When O on P's site next to P on In's site in zinc-blende InP (space group F-43m) (charge +1, C3v symmetry, local vibrational mode: the highest of 7 found about its light atoms, 2-fold degenerate) is calculated with r²SCAN (remark: further local modes may be missing), the isotope shift of the harmonic wavenumber (¹⁸O in place of ¹⁶O at the defect's O) is -22.9 cm-1. When an ordered monolayer of the alcohol C8H18O (R-OH → RO* + H*, R = octyl, H* on a surface anion) on clean hexagonal La₂O₃(0001) slab (3.74 molecules/nm², 2 per cell) is calculated with optB88-vdW on rev-vdW-DF2 geometries (remark: this kind of calculation missed its lab check; such changes were mostly too negative; includes a rearrangement of the surface), the change in work function on coating (the step in the vacuum level, with no band bending) is -1.31 eV. When Rh-site Mg at the [11̄0] symmetric tilt Σ3 (112) grain boundary in CsCl-type RhAl (one solute per 0.87 nm² of boundary area) is calculated with GGA-PBEsol (remark: not checked against measurements), the Rice-Wang change in the work of separation per solute atom (negative if embrittling) (solute at its most stable site on either fracture surface) is -1.93 eV. When an isolated Sn adatom at the A step of stepped Re(0001) (square microfacet) is calculated with transition-state theory on PBEsol with r²SCAN+rVV10's prefactor (remark: the same calculation in r2SCAN+rVV10 missed its lab check on barriers), the rate per path of descending the step by a hop (25 °C) is 1.9e+08 s⁻¹, the rate per path of descending the step by a hop (100 °C) is 1.2e+09 s⁻¹, the rate per path of descending the step by a hop (250 °C) is 9.1e+09 s⁻¹ and the rate per path of descending the step by a hop (400 °C) is 2.8e+10 s⁻¹.